{"compound": "LuRuO4", "space_group": "Pca21", "method": "DFT-r2SCAN", "net magnetic moment μ [μB/atom]": 0.0}
{"compound": "Gd4PdAs4", "space_group": "R3m", "method": "DFT-r2SCAN", "remark": "the magnetic order is undecided", "net magnetic moment μ [μB/atom]": 0.0}
{"compound": "Pu2Pt3Ga", "space_group": "R-3m", "method": "DFT-PBE", "net magnetic moment μ [μB/atom]": 1.9}
{"compound": "SrZrO3", "space_group": "P4/mbm", "method": "DFT-r2SCAN", "net magnetic moment μ [μB/atom]": 0.0}
{"compound": "AcRhPo", "space_group": "F-43m", "method": "r2SCAN+rVV10", "net magnetic moment μ [μB/atom]": 0.0}
{"compound": "Sr2NbMoO6", "space_group": "P21/c", "method": "DFT-HSE06", "net magnetic moment μ [μB/atom]": 0.0}
{"compound": "β-ThCl4", "method": "r2SCAN+rVV10", "net magnetic moment μ [μB/atom]": 0.0}
{"compound": "CuCr2O7", "space_group": "P1", "method": "r2SCAN+U", "net magnetic moment μ [μB/atom]": 0.0}
{"compound": "ReNCl5", "space_group": "P-1", "method": "r2SCAN+rVV10", "net magnetic moment μ [μB/atom]": 0.0}
{"compound": "RaMnO2", "space_group": "C2/c", "method": "r2SCAN+U", "net magnetic moment μ [μB/atom]": 0.0}
{"compound": "Eu2BN2I", "space_group": "C2/m", "method": "DFT-r2SCAN", "net magnetic moment μ [μB/atom]": 2.3}
{"compound": "CsRbTa2O6", "space_group": "C2/m", "method": "DFT-r2SCAN", "net magnetic moment μ [μB/atom]": 0.0}
{"compound": "ThMn", "space_group": "P21/m", "method": "DFT-r2SCAN", "net magnetic moment μ [μB/atom]": 0.0}
{"compound": "PbSbF5", "space_group": "Amm2", "method": "PBE0", "net magnetic moment μ [μB/atom]": 0.0}
{"compound": "CrTiNb2O8", "space_group": "Imm2", "method": "r2SCAN+rVV10", "net magnetic moment μ [μB/atom]": 0.0}
{"compound": "Re3Pt", "space_group": "P63/mmc", "method": "DFT-r2SCAN", "net magnetic moment μ [μB/atom]": 0.0}